Relaxed structures from a DFT study of Hf(NMe2)4 adsorbed on hydroxylated MgO(111), with 13.1 bridging OH per nm²

They can include metastable forms and reference structures, such as a clean host or a free molecule. Learned potentials proposed many of the starting structures, and made any amorphous part.

A slab (C8H48HfMg36N4O48), relaxed in r2SCAN+rVV10 with the first 36 atoms held:
145
Lattice="10.2758 0 0 -5.1379 8.8991 0 0 0 33" pbc="T T F"
H 0.854 1.482 5
H 5.992 1.482 5
H 3.423 2.966 5
H 8.561 2.966 5
H 0.854 4.449 5
H 5.992 4.449 5
H -1.714 5.932 5
H 3.423 5.932 5
H 0.854 7.415 5
H 5.992 7.415 5
H -1.714 8.898 5
H 3.424 8.898 5
O 0.855 1.48 5.954
O 5.993 1.48 5.954
O 3.424 2.963 5.954
O 8.562 2.963 5.954
O 0.855 4.446 5.954
O 5.993 4.446 5.954
O -1.714 5.929 5.954
O 3.424 5.929 5.954
O 0.855 7.412 5.954
O 5.993 7.412 5.954
O -1.714 8.896 5.954
O 3.424 8.896 5.954
Mg 2.567 1.48 7.016
Mg 7.705 1.48 7.016
Mg -0.002 2.963 7.016
Mg 5.136 2.963 7.016
Mg 2.567 4.446 7.016
Mg 7.705 4.446 7.016
Mg -0.002 5.93 7.016
Mg 5.136 5.93 7.016
Mg -2.57 7.413 7.016
Mg 2.567 7.413 7.016
Mg -0.002 8.896 7.016
Mg 5.136 8.896 7.016
O 4.281 1.481 8.233
O 9.418 1.479 8.233
O 1.712 2.962 8.231
O 6.851 2.968 8.239
O -0.86 4.446 8.236
O 4.279 4.447 8.232
O 1.707 5.93 8.238
O 6.85 5.931 8.236
O -0.857 7.412 8.235
O 4.278 7.414 8.232
O -3.425 8.893 8.237
O 1.711 8.897 8.235
Mg 3.428 0 9.447
Mg 0.853 1.478 9.45
Mg 3.425 2.961 9.445
Mg 8.563 2.956 9.447
Mg 0.861 4.441 9.44
Mg 5.989 4.447 9.442
Mg -1.714 5.929 9.437
Mg 3.421 5.936 9.45
Mg 5.983 7.42 9.441
Mg 5.995 1.478 9.454
Mg 0.857 7.418 9.452
Mg 3.421 8.897 9.46
O 0.005 2.959 10.644
O 5.13 5.935 10.643
O 2.571 1.476 10.658
O 7.707 1.485 10.662
O 5.14 2.967 10.656
O 2.566 4.444 10.653
O -2.568 4.473 10.685
O -0.023 5.918 10.668
O -2.551 7.4 10.667
O 2.564 7.414 10.665
O -0.004 8.897 10.653
O 5.137 8.896 10.658
Mg -0.819 4.43 11.836
Mg 6.815 5.971 11.829
Mg 1.703 0.003 11.882
Mg 4.281 1.468 11.885
Mg 9.412 1.489 11.9
Mg 1.724 2.959 11.88
Mg 6.852 2.955 11.884
Mg 4.287 4.442 11.857
Mg 1.72 5.932 11.885
Mg -0.861 7.402 11.863
Mg 4.289 7.422 11.913
Mg 1.699 8.88 11.914
O 0.861 1.493 12.939
O 5.987 1.486 12.933
O -1.708 3.003 12.922
O 3.445 2.963 12.939
O 0.862 4.443 12.926
O 6.04 4.477 12.94
O 3.445 5.909 12.928
O -4.267 7.419 12.92
O 0.819 7.384 12.91
O -1.715 8.856 12.933
O 8.555 0.004 12.952
O -1.757 5.834 13.331
H -2.264 5.009 13.442
H 5.741 4.625 13.835
H 0.57 7.241 13.834
H -3.948 7.341 13.834
H 3.458 0.005 13.885
H 8.585 0.008 13.907
H 0.848 1.411 13.89
H 6.059 1.563 13.882
H 3.391 2.963 13.892
H -1.663 3.176 13.874
H 0.74 4.352 13.868
H 3.33 5.932 13.875
H 4.814 6.594 15.228
H 2.218 7.173 15.221
H 5.675 0.117 15.255
H 6.449 3.301 15.419
H 1.671 5.513 15.448
H 7.619 1.99 15.493
H -4.654 8.862 15.585
H 2.214 0.271 15.707
H -0.245 2.513 15.697
N -1.831 3.925 15.666
Hf -1.678 6.024 15.695
N 0.165 6.971 15.661
N -3.459 7.129 15.651
H 5.836 5.259 15.782
C 1.539 6.535 15.81
C 7.373 2.984 15.908
C 5.633 6.329 15.917
C 0.045 8.377 16.004
C -3.718 8.497 16.042
H -1.009 8.679 16.056
C -0.596 3.413 16.234
H 0.211 4.155 16.17
H 5.263 6.451 16.946
H 1.882 6.573 16.855
H 7.168 2.838 16.98
H 0.479 8.61 16.988
H -3.82 8.614 17.133
H -0.696 3.158 17.3
N -1.568 6.016 17.777
H 6.839 5.032 17.856
H 0.313 6.848 18.188
C -2.663 5.426 18.519
C -0.543 6.421 18.705
H -2.323 4.587 19.15
H -3.148 6.151 19.194
H -0.178 5.572 19.308
H -0.909 7.174 19.424

A slab (C8H48HfMg36N4O48), relaxed in r2SCAN+rVV10 with the first 36 atoms held:
145
Lattice="10.2758 0 0 -5.1379 8.8991 0 0 0 33" pbc="T T F"
H 0.854 1.482 5
H 5.992 1.482 5
H 3.423 2.966 5
H 8.561 2.966 5
H 0.854 4.449 5
H 5.992 4.449 5
H -1.714 5.932 5
H 3.423 5.932 5
H 0.854 7.415 5
H 5.992 7.415 5
H -1.714 8.898 5
H 3.424 8.898 5
O 0.855 1.48 5.954
O 5.993 1.48 5.954
O 3.424 2.963 5.954
O 8.562 2.963 5.954
O 0.855 4.446 5.954
O 5.993 4.446 5.954
O -1.714 5.929 5.954
O 3.424 5.929 5.954
O 0.855 7.412 5.954
O 5.993 7.412 5.954
O -1.714 8.896 5.954
O 3.424 8.896 5.954
Mg 2.567 1.48 7.016
Mg 7.705 1.48 7.016
Mg -0.002 2.963 7.016
Mg 5.136 2.963 7.016
Mg 2.567 4.446 7.016
Mg 7.705 4.446 7.016
Mg -0.002 5.93 7.016
Mg 5.136 5.93 7.016
Mg -2.57 7.413 7.016
Mg 2.567 7.413 7.016
Mg -0.002 8.896 7.016
Mg 5.136 8.896 7.016
O 4.28 1.481 8.234
O 9.418 1.48 8.234
O 1.711 2.964 8.236
O 6.847 2.964 8.234
O -0.858 4.447 8.236
O 4.28 4.447 8.236
O 1.71 5.929 8.235
O 6.849 5.93 8.235
O -0.858 7.412 8.234
O 4.281 7.414 8.234
O -3.427 8.896 8.235
O 1.711 8.896 8.235
Mg 0.854 1.479 9.445
Mg 5.991 1.482 9.446
Mg 3.425 2.963 9.446
Mg 8.559 2.964 9.447
Mg 0.854 4.449 9.446
Mg 5.992 4.447 9.449
Mg -1.715 5.93 9.449
Mg 3.425 5.932 9.448
Mg 0.853 7.412 9.447
Mg 5.993 7.412 9.448
Mg -1.713 8.894 9.448
Mg 3.426 8.896 9.446
O 2.568 1.478 10.657
O 7.707 1.484 10.654
O -0.004 2.964 10.658
O 5.133 2.963 10.668
O 2.569 4.449 10.659
O 7.701 4.444 10.658
O 0 5.929 10.666
O 5.136 5.934 10.661
O -2.566 7.412 10.657
O 2.571 7.411 10.654
O -5.138 8.898 10.665
O -0.007 8.896 10.655
Mg 1.712 8.897 11.847
Mg 4.278 1.476 11.884
Mg 9.416 1.484 11.881
Mg 1.711 2.964 11.855
Mg 6.846 2.968 11.888
Mg -0.861 4.449 11.878
Mg 4.283 4.448 11.881
Mg 1.714 5.931 11.881
Mg 6.849 5.93 11.877
Mg -0.862 7.407 11.893
Mg 4.288 7.415 11.891
Mg -3.427 8.893 11.874
O 8.549 0.001 12.927
O 0.86 1.486 12.939
O 5.997 1.467 12.926
O 3.416 2.964 12.942
O 8.563 2.964 12.948
O 0.859 4.441 12.94
O -1.72 5.925 12.947
O 3.424 5.93 12.946
O -4.275 7.412 12.949
O 0.865 7.424 12.926
O -1.718 8.898 12.95
O 5.993 4.451 12.95
H 8.517 0.016 13.879
H 6.037 1.408 13.876
H 0.89 1.548 13.891
H 3.32 2.94 13.89
H 8.525 3.011 13.9
H 0.895 4.381 13.891
H 5.908 4.544 13.899
H -1.782 5.793 13.893
H 3.451 5.946 13.899
H -4.116 7.437 13.892
H 0.897 7.497 13.875
H -1.767 8.856 13.901
H 5.054 2.75 15.05
H 0.183 6.014 15.047
H 10.17 0.176 15.122
H -0.783 7.393 15.549
H 4.288 7.525 15.469
H 3.496 4.644 15.639
H 6.694 2.776 15.685
H -0.579 3.694 15.711
H 2.236 0.607 15.923
C 5.655 3.006 15.932
C -0.41 6.42 15.877
C 4.932 8.299 15.893
N -1.507 5.539 16.214
N 5.508 4.405 16.276
N -4.052 7.753 16.252
C 4.121 4.74 16.541
C -1.03 4.215 16.572
H 0.264 6.573 16.737
C -3.164 8.797 16.726
H 5.343 2.354 16.763
Hf 6.835 5.866 16.755
H 4.422 8.747 16.762
H -1.85 3.587 16.942
H 4.024 5.773 16.898
H -2.221 8.379 17.101
H 3.686 4.089 17.316
H -0.275 4.258 17.371
H 1.527 0.478 17.549
N -3.311 5.806 18.794
H -1.42 6.726 18.824
H 5.129 4.852 19.155
C -2.193 6.377 19.515
C 5.963 5.295 19.703
H -2.494 7.231 20.141
H -1.724 5.638 20.183
H 6.376 4.516 20.363
H 5.556 6.085 20.355

A slab (C8H48HfMg36N4O48), relaxed in r2SCAN+rVV10 with the first 36 atoms held:
145
Lattice="10.2758 0 0 -5.1379 8.8991 0 0 0 33" pbc="T T F"
H 0.854 1.482 5
H 5.992 1.482 5
H 3.423 2.966 5
H 8.561 2.966 5
H 0.854 4.449 5
H 5.992 4.449 5
H -1.714 5.932 5
H 3.423 5.932 5
H 0.854 7.415 5
H 5.992 7.415 5
H -1.714 8.898 5
H 3.424 8.898 5
O 0.855 1.48 5.954
O 5.993 1.48 5.954
O 3.424 2.963 5.954
O 8.562 2.963 5.954
O 0.855 4.446 5.954
O 5.993 4.446 5.954
O -1.714 5.929 5.954
O 3.424 5.929 5.954
O 0.855 7.412 5.954
O 5.993 7.412 5.954
O -1.714 8.896 5.954
O 3.424 8.896 5.954
Mg 2.567 1.48 7.016
Mg 7.705 1.48 7.016
Mg -0.002 2.963 7.016
Mg 5.136 2.963 7.016
Mg 2.567 4.446 7.016
Mg 7.705 4.446 7.016
Mg -0.002 5.93 7.016
Mg 5.136 5.93 7.016
Mg -2.57 7.413 7.016
Mg 2.567 7.413 7.016
Mg -0.002 8.896 7.016
Mg 5.136 8.896 7.016
O 4.28 1.481 8.233
O 9.417 1.481 8.236
O 1.71 2.964 8.235
O 6.848 2.963 8.236
O -0.858 4.446 8.234
O 4.28 4.447 8.236
O 1.711 5.931 8.236
O 6.848 5.929 8.234
O -0.857 7.413 8.233
O 4.278 7.412 8.236
O -3.428 8.897 8.232
O 1.712 8.895 8.236
Mg 3.424 0 9.441
Mg 0.854 1.482 9.446
Mg 5.992 1.479 9.447
Mg -1.713 2.965 9.449
Mg 3.422 2.964 9.448
Mg 0.853 4.448 9.45
Mg 5.992 4.447 9.446
Mg -1.713 5.927 9.444
Mg 0.856 7.412 9.449
Mg 5.989 7.414 9.444
Mg 3.422 5.929 9.451
Mg 3.423 8.895 9.451
O -2.572 7.417 10.647
O 5.136 0 10.657
O 2.569 1.482 10.655
O 7.703 1.479 10.659
O -0.002 2.965 10.668
O 5.134 2.964 10.662
O -2.566 4.447 10.658
O 2.566 4.447 10.658
O -0.004 5.927 10.657
O 5.136 5.93 10.664
O 2.567 7.41 10.673
O 5.133 8.896 10.654
Mg 4.277 1.483 11.882
Mg 9.418 1.48 11.876
Mg 1.706 2.968 11.88
Mg 6.849 2.961 11.865
Mg 4.278 4.447 11.88
Mg -0.855 4.451 11.899
Mg 1.71 5.924 11.887
Mg 6.848 5.933 11.867
Mg -0.862 7.415 11.855
Mg 4.277 7.409 11.893
Mg -3.426 8.897 11.858
Mg 1.708 8.895 11.889
O 8.563 0.002 12.943
O 0.857 1.47 12.932
O 5.99 1.484 12.945
O 3.416 2.964 12.943
O 8.552 2.961 12.945
O 5.998 4.447 12.932
O -1.724 5.943 12.931
O -4.277 7.421 12.932
O 0.838 7.408 12.931
O -1.718 8.893 12.938
O 0.856 4.446 12.96
O 3.42 5.926 12.964
H 3.439 0.02 13.892
H 8.605 0.022 13.895
H 0.931 1.425 13.881
H 6.002 1.489 13.899
H 8.545 2.914 13.898
H 3.341 2.999 13.893
H 6.162 4.407 13.87
H 0.914 4.533 13.913
H 3.48 5.746 13.902
H -1.752 6.069 13.875
H 0.747 7.377 13.878
H -4.279 7.498 13.882
H 0.198 2.758 15.141
H 5.505 5.921 15.06
H 4.902 3.433 15.19
H -1.142 4.759 15.187
H 2.372 7.45 15.194
H 1.131 8.616 15.675
C 2.061 8.124 16.007
H 7.969 0.011 16.082
C 0.584 3.027 16.135
C 5.139 5.99 16.094
H 1.584 2.59 16.229
C 4.585 3.661 16.219
C -0.709 5.025 16.162
H -0.682 6.116 16.241
H 4.766 7.008 16.245
N 0.621 4.466 16.309
N 4.095 5.019 16.358
H 3.81 2.936 16.493
H 5.999 5.846 16.767
H -0.06 2.544 16.889
H 5.446 3.476 16.882
H -1.396 4.647 16.938
Hf 2.243 5.422 17.126
N 1.891 7.413 17.256
H 0.551 8.789 18.137
C 1.508 8.283 18.342
H 7.395 0.172 18.514
N 2.295 4.697 19.02
H 0.219 4.395 19.129
H 4.379 4.818 19.239
H 1.4 7.712 19.265
C 1.116 4.263 19.74
C 3.499 4.502 19.802
H 1.178 3.2 20.02
H 3.636 3.445 20.079
H 0.976 4.834 20.671
H 3.471 5.079 20.738
